At the r2SCAN+rVV10 level, a loss peak (mostly the O-H stretch of hydrogen-bonded OH bonded to Si; the higher in wavenumber of 2 such) in the infrared difference spectrum (after less before, reacting groups only, field normal to the surface, 20 cm-1 line width) of the step O-Ru(C5H5)(CO)2* + H2O → O-Ru(OH)(CO)2* + CpH (earlier: RuCpEt(CO)2 binds at O-H and loses Et as C2H6) on SiO2(101) (α-cristobalite, 4.9 single silanols/nm²) (1.6 nm² per periodic cell) (remark: not checked against measurements; the product may have lower forms) shows an equivalent single-line IR intensity of the bleach (peak-height basis, per cell) of 5.6 km/mol.